Compound, Symmetry, System, Theory, Work function [eV]
Ti₃Ru (110) surface, "Fm-3m, cubic", 8.8 Å thin film, DFT (PBEsol), 4.30